Within r2SCAN+rVV10, KSnCl3 [R3c] is found to have a theoretical density of 2.87 g/cm³, an energy relative to the most stable decomposition products of 26 meV atom⁻¹ and an E_coh of 3.31 eV per atom.

elpasolite BiNaRb₂F₆ was studied in r2SCAN, where its theoretical density equals 4.73 g/cm³, its energy relative to the most stable decomposition products equals 16 meV atom⁻¹ and its E_coh equals 3.85 eV per atom.

Within r2SCAN, ZnNi [No. 65] is found to have a theoretical density of 8.88 g/cm³, an E_coh of 3.28 eV per atom and a D(EF) of 0.451 per eV per atom.

Within r2SCAN+rVV10, perovskite calcium zirconium sulfide is found to have a formation energy from the elements of -2.05 eV per atom.